Simulation summary

r2SCAN+rVV10 predicts that the Gd$_{3}$ScO$_{6}$ (110) surface (Cmc2$_{1}$) has an ionization potential of 5.34 eV. Meep, on r2SCAN predicts that B2 ScZn (Pm-3m) has a contrast of the mask's dense lines of 91.3 % and a mask's difference in best focus between two pitches of 10.9 nm. Boltzmann equation in r2SCAN+rVV10 gives CuMg$_{2}$AlSe$_{4}$ (I$\bar{4}$) (temperature: 300) a mean lattice thermal conductivity in r2SCAN with dispersion forces at 300 K of 6.4 W/(m K), a lattice thermal conductivity in its worst direction at 300 K by the Boltzmann equation in r2SCAN of 6.09 W/(m K), a ratio of the best direction's lattice thermal conductivity to the worst's at 300 K by the Boltzmann equation in r2SCAN of 1.08, a mean width of the phonons, as a share of their frequency, at 300 K by the Boltzmann equation in r2SCAN of 1.39 % and a share of the lattice thermal conductivity that is tunnelling between modes at 300 K by the Boltzmann equation in r2SCAN of 1.65 %. Boltzmann equation in the hybrid HSE06 gives ZnAl$_{10}$O$_{16}$ (R3m) a share of the lattice thermal conductivity that is tunnelling between modes at 300 K by the Boltzmann equation in HSE06 of 6.57 %, a ratio of the best direction's lattice thermal conductivity to the worst's at 300 K by the Boltzmann equation in HSE06 of 1.01, a lattice thermal conductivity in its worst direction at 300 K by the Boltzmann equation in HSE06 of 21.49 W/(m K), a mean width of the phonons, as a share of their frequency, at 300 K by the Boltzmann equation in HSE06 of 0.81 % and a mean lattice thermal conductivity in HSE06 at 300 K of 21.6 W/(m K). DFT (r2SCAN) gives Ta$_{2}$W (I4/mmm) a shear modulus of 62 GPa and a Young's modulus of 172 GPa. DFT (r2SCAN) gives NbCrSi (P$\bar{6}$2m) a largest atomic moment of 2.37 μB, a magnetisation of 0.58 T, a size of the spin polarisation at Fermi level of 30 % and a lead of parallel spins over the best other order of 57 meV per magnetic atom. DFT (r2SCAN) predicts that Ba$_{3}$B$_{2}$S$_{6}$ (C2/c) has a formation energy of -1.67 eV/atom. r2SCAN with the coupling to phonons gives ScZr7 (Immm) a Sommerfeld coefficient γ in r2SCAN, with any correction for spin-orbit coupling of 12.88 mJ/(mol K²). rev-vdW-DF2 predicts that GeSbTe (C2/m) has a formation energy of 0.05 eV/atom. r2SCAN, from the optical spectrum predicts that DyCuSn (P6$_{3}$mc) (wavelength: 231, thickness: 10) has a plasma energy of the free electrons of 2.01 eV. r2SCAN+rVV10 gives the In$_{2}$Nb$_{3}$Se$_{4}$S$_{2}$ (0001) surface (P$\bar{6}$m2) a work function of 5.74 eV. DFT (PBEsol) gives the LaPdSn (101) surface (Pnma) a surface energy of 0.90 J/m2. DFT (r2SCAN) predicts that the (21-30) surface of CaCu5-type SrCu5 (P6/mmm) has a work function of 3.20 eV. r2SCANh gives α-KNO$_{3}$ a magnetic moment of 0.00 μB/atom. vdW-DF3-opt2 predicts that Rh2Sn (Pnma) has a density of 11.37 g/cm³, an energy above competing phases of -8 meV/atom and a states at Fermi level of 1.05 per eV per atom. hybrid DFT (HSE06) predicts that BeCdGe2As4 (I-42m) has a lattice thermal conductivity in its best direction at 300 K by the Boltzmann equation in HSE06 of 19.20 W/(m K). DFT (r2SCAN) gives Ni3Ti-type TiPt$_{3}$ a magnetic moment of 0.00 μB/atom. DFT (r2SCAN) gives B1 ScS a shear modulus of 60 GPa and a Young's modulus of 152 GPa. DFT (r2SCAN) predicts that Ti$_{3}$O$_{5}$ (C2/m) has a formation energy of -3.23 eV/atom. As measured, it has a formation enthalpy of -2457.2 kJ/mol (298 K). r2SCAN+rVV10 predicts that Pb7SCl12 (R-3) has a volume of 33.1 Å³/atom. r2SCAN+rVV10 gives orthorhombic SnWO$_{4}$ a shear modulus of 40 GPa and a Young's modulus of 105 GPa. DFT (r2SCAN) gives the (31-2) surface of Co3Pt8 (C2/m) a work function of 5.35 eV. PBEsol, with HSE06's band energies gives CuGa$_{3}$P$_{2}$Se$_{2}$ (P$\bar{4}$m2) an acoustic phonons' share of the electrons' resistance, to the nearest 5% of 5 %, a momentum relaxation time of electrons of 170 fs, an electron mobility from full matrix elements, along the best axis of 1800 cm²/(V s), a size of the Seebeck coefficient with 10¹⁸ electrons per cm³, by that model of 230 μV/K, an electrons' density-of-states mass on HSE06's bands of 0.16 mₑ and an electron mobility in the basal plane, where the crystal is tetragonal, trigonal or hexagonal of 1800 cm²/(V s). DFT (r2SCAN) gives Ca$_{2}$HfO$_{4}$ (Pbca) a calculated band gap of 4.94 eV.